| formula | system | theory | remark | quadrupole coupling C_Q of ⁷¹Ga [MHz] |
|---|---|---|---|---|
| amorphous ternary oxide containing indium and gallium in a mole ratio of 2 to 1 | Ga atom (bonded to 5 O; 3.27 Å from the defect) at interstitial H (charge -1; as a hydroxyl; nearest metals In at 2.4 Å, In at 2.5 Å, In at 2.6 Å, Ga at 2.8 Å and In at 3.1 Å) | LAK on r²SCAN geometries | such values missed their lab check; a learned potential made the glass; the structure isn't a minimum in HSE06; it may ionize in a larger cell; metals trap two of the electrons, and in HSE06 such forms are almost never as stable as charge +1 | 26.0 |
| amorphous InGaZnO₄ cooled from the melt at 3 K/ps | Ga atom (bonded to 4 O at 1.83 to 1.88 Å) (the higher in coupling of 2 such), defect-free, quenched sample 8 | r²SCAN with semicore states | such values missed their lab check; a learned potential made the glass | 12.5 |